Compound, Space group, Case, Method, Remark, Result
GeSi6C7, Imm2, -, DFT (PBEsol), -, hole effective mass mh* harmonically averaged over directions 0.511 mₑ
InGaAl4Bi2Sb4, Cm, -, DFT (r2SCAN), -, hole effective mass mh* harmonically averaged over directions 0.083 mₑ
SO2, Aea2, at 1.5 GPa, DFT (r2SCAN), -, hole effective mass mh* harmonically averaged over directions 1.761 mₑ
CaIn2O4, I4/mmm, -, SCAN, -, hole effective mass mh* harmonically averaged over directions 1.605 mₑ
K2CaTiSe4, P-1, P-1 order, DFT (r2SCAN), -, hole effective mass mh* harmonically averaged over directions 0.522 mₑ; energy relative to the P2/m ordering -27.45 meV/atom
Zn5In2S8, I-4m2, -, DFT (PBEsol), -, hole effective mass mh* harmonically averaged over directions 0.463 mₑ; G_VRH 27.57 GPa; E_Hill 71.50 GPa; single-crystal elastic constant C11 103.4 GPa; single-crystal elastic constant C12 24.69 GPa
NaCu2VS4, P-42m, +1.2% uniaxial strain along [110], TM, doubtful, hole effective mass mh* harmonically averaged over directions 0.847 mₑ
SrPdF6, R-3, -, DFT (PBEsol), doubtful, hole effective mass mh* harmonically averaged over directions 3.594 mₑ
C9H5N, P-1, "+1.5% biaxial strain in the (001) plane, other dimensions held", HLE16, doubtful, hole effective mass mh* harmonically averaged over directions 4.973 mₑ
Cd3Zn2STe4, Cm, at 3 GPa, DFT (r2SCAN), -, hole effective mass mh* harmonically averaged over directions 0.254 mₑ
rubidium calcium chloride, P4/mbm, on the lattice of RbSrCl3, DFT (r2SCAN), doubtful, hole effective mass mh* harmonically averaged over directions 2.126 mₑ
C5H5NTe3, P-1, -, DFT (LDA), doubtful: the gap is so narrow that the bands may be inverted, hole effective mass mh* harmonically averaged over directions 0.981 mₑ
CaIn2Te4, I422, -3% biaxial strain in the (001) plane, revTPSS, -, hole effective mass mh* harmonically averaged over directions 0.423 mₑ
AgCa2GaTe4, I-42m, -, DFT (r2SCAN), doubtful, hole effective mass mh* harmonically averaged over directions 1.669 mₑ
hafnium trisulfide, Cmcm, -, DFT (LDA), -, hole effective mass mh* harmonically averaged over directions 0.866 mₑ
rocksalt sodium chloride, -, +2.25% biaxial strain in the (110) plane, DFT (LDA), -, "hole effective mass mh* harmonically averaged over directions 1.165 mₑ; energy relative to the unstrained structure 3.133 meV/atom; average in-plane normal stress (+ tensile, − compressive) 1.255 GPa"
C10H12As2O4, P-1, -, TASK, doubtful, hole effective mass mh* harmonically averaged over directions 4.176 mₑ
Na3NO3Se, R3c, -, vdW-DF-cx, doubtful, hole effective mass mh* harmonically averaged over directions 6.419 mₑ
CsSbH, C2/m, -, TASK, -, hole effective mass mh* harmonically averaged over directions 0.712 mₑ
Rb2Ag2HfO4, C222, -, revTPSS, -, hole effective mass mh* harmonically averaged over directions 1.458 mₑ
Tl3MnCl5, I4/mcm, -, DFT (PBEsol), doubtful, hole effective mass mh* harmonically averaged over directions 1.329 mₑ
Sn2Cd4Se3Te3, Cm, -, GLLB-SC, -, hole effective mass mh* harmonically averaged over directions 0.586 mₑ
rhombohedral bismuth ferrite, -, +5.4% shear strain between [1-100] and [11-20], DFT (PBEsol), doubtful, hole effective mass mh* harmonically averaged over directions 2.409 mₑ
Mg2Pb3S3Se2, Imm2, -, LAK, -, hole effective mass mh* harmonically averaged over directions 0.283 mₑ
Ba2MnB2O6, C2/m, spins ferromagnetic, DFT (PBEsol), doubtful, hole effective mass mh* harmonically averaged over directions 1.881 mₑ
CuGaCl4, P-1, -, rev-vdW-DF2, doubtful, hole effective mass mh* harmonically averaged over directions 3.212 mₑ
BaSr2Lu2O6, I4/mmm, on the lattice of BaSr2Sc2O6, r2SCAN+D3(BJ)-ATM, -, hole effective mass mh* harmonically averaged over directions 2.200 mₑ
Ca2SnSiP4, I-4, on the lattice of Cd2SnSiP4, DFT (PBEsol), doubtful, hole effective mass mh* harmonically averaged over directions 1.503 mₑ
Ba2YInAg2S2Se4, C2/m, -, DFT (r2SCAN), -, hole effective mass mh* harmonically averaged over directions 0.529 mₑ
arsenic monoselenide, P21/c, "+2% uniaxial strain along [010], other dimensions held", rev-vdW-DF2, -, hole effective mass mh* harmonically averaged over directions 0.779 mₑ; energy relative to the unstrained structure 0.664 meV/atom; tension-positive uniaxial stress 0.457 GPa
C2H6Hg, P21/c, -, r2SCAN+D3(BJ), doubtful, hole effective mass mh* harmonically averaged over directions 1.947 mₑ
Sc2S2Te, Immm, "+3% biaxial strain in the (001) plane, other dimensions held", GLLB-SC, -, hole effective mass mh* harmonically averaged over directions 0.363 mₑ